First-principles data

With PET-MAD-S 1.6 (machine-learned potential), we obtain for YGaN2 (#166) (remark: without LO-TO splitting) a top optical phonon of 626 cm⁻¹. Calculations on 1T-SnSe2 (P-3m1) (at 8 GPa) with PBE+rVV10L (remark: without LO-TO splitting) yield a top optical phonon of 242 cm⁻¹. With DFT-LDA, we obtain for α-gallium orthophosphate (#152) (under an applied pressure of 4 GPa) (remark: without LO-TO splitting) a top optical phonon of 1171 cm⁻¹. Calculations on TaAl (#123) (+1% strain applied along the [001] axis) with PET-OMat-S (machine-learned potential) (remark: without LO-TO splitting) yield a top optical phonon of 287 cm⁻¹.